First-principles data

Task: estimate the DFT (r2SCAN) result for H at a vacancy trap on the Zr sublattice of ZrC (zirconium(IV) carbide) (Fm-3m) (H coordinated to 5 Zr, host C in off-lattice positions).
Answer: minimum H-Zr distance 2.18 angstrom, distance from H to the nearest ideal C lattice site (vacant) 0.28 angstrom and off-centre distance of H from the nearest Zr vacancy site 2.6 angstrom